{"compound": "monoclinic HfTa₇C₈", "space_group": "P2/m, no. 10", "method": "PBEsol", "density of states within about 0.4 eV of the Fermi level [states/eV per atom]": 0.296}
{"compound": "trigonal Cr₂WMoN₄", "space_group": "P3m1, no. 156", "system": "tin-for-chromium substitution (Sn(Cr)) (site 2 of 4), doped with 25% tin", "method": "r²SCAN", "density of states within about 0.4 eV of the Fermi level [states/eV per atom]": 0.401, "spin polarisation near the Fermi level [%]": 13.01, "net spin moment of the cell [μB]": 6.079, "largest spin moment on one atom [μB]": 2.327}
{"compound": "Co19PdB8P4", "space_group": "C2/m", "method": "r²SCAN", "density of states within about 0.4 eV of the Fermi level [states/eV per atom]": 0.557, "spin polarisation near the Fermi level [%]": -37.86, "largest spin moment on one atom [μB]": 1.339}
{"compound": "triclinic HfZrNb₂N₄", "space_group": "P1̄, no. 2", "system": "oxygen-for-nitrogen substitution (O(N)) (next to 1 Hf, 3 Nb and 2 Zr), substitution level 1/16", "method": "r²SCAN", "density of states within about 0.4 eV of the Fermi level [states/eV per atom]": 0.245}
{"compound": "tetragonal Ca₂ZrPt₃Ge₄", "space_group": "P4̄m2, no. 115", "system": "arsenic-for-germanium substitution (As(Ge)) (site 2 of 3), doped with 12.5% arsenic", "method": "r²SCAN", "density of states within about 0.4 eV of the Fermi level [states/eV per atom]": 0.402}
{"compound": "monoclinic LiAg₃Ru₂O₆", "space_group": "C2/m, no. 12", "method": "r2SCAN+rVV10", "density of states within about 0.4 eV of the Fermi level [states/eV per atom]": 0.223, "spin polarisation near the Fermi level [%]": -98.79, "largest spin moment on one atom [μB]": 1.317}
{"compound": "tetragonal LaScIn", "space_group": "P4/nmm, no. 129", "method": "SOGGA", "density of states within about 0.4 eV of the Fermi level [states/eV per atom]": 1.247}
{"compound": "cubic Hf₃ZrN", "space_group": "Pm3̄m, no. 221", "method": "mBEEF", "density of states within about 0.4 eV of the Fermi level [states/eV per atom]": 0.819}